DFT results

PBE+rVV10L predicts that tungsten titanium oxide (WTiO4) in Cmmm (uniaxially strained by +3% along [010]) has a DOS within ~0.2 eV of E_F of 0.585 states/eV per atom.

DFT (LDA) predicts that InGaAl2N4 in P-42m has a direction-averaged hole mass m_h (harmonic mean) of 0.489 m_e.

DFT-PBE gives the Ti-Pt-Cu-Al compound Ti3Pt2CuAl6 in Imm2 a DOS within ~0.4 eV of E_F of 0.517 states/eV per atom.

PW91 gives GeBiSbTe4 in I-4m2 a volume per atom of 34.0 Å³ per atom.